Al2GeO5 (Cmcm), conduction-band electrons
functional: HSE06 + spin-orbit coupling
thermopower at 600 K for a doping level of 1e+18 cm⁻³: -480 μV/K
thermopower at 600 K for a doping level of 1e+19 cm⁻³: -285 μV/K
thermopower at 600 K for a doping level of 1e+20 cm⁻³: -115 μV/K

Y(SeO4)F (C2/m), holes
functional: r2SCAN + spin-orbit coupling
remark: The holes are so heavy that they may hop rather than move in bands, which the calculation assumes
(PF/τ)_max (300 K): 11 ×10¹⁰ W/(m K² s)
(PF/τ)_max (600 K): 11 ×10¹⁰ W/(m K² s)
(PF/τ)_max (900 K): 12 ×10¹⁰ W/(m K² s)

HfB2O5 (P21/c)
functional: HSE06
high-frequency dielectric constant: 3.61
refraction index: 1.90
birefringence Δn: 0.022
below-bandgap Fresnel reflectance: 0.096
high-frequency polarizability α_∞: 7.55 Å³ per formula unit

Na4OBr2 (I4/mmm), conduction-band electrons
functional: r2SCAN + spin-orbit coupling
(PF/τ)_max (300 K): 2.4 ×10¹⁰ W/(m K² s)
(PF/τ)_max (600 K): 6.7 ×10¹⁰ W/(m K² s)
(PF/τ)_max (900 K): 12 ×10¹⁰ W/(m K² s)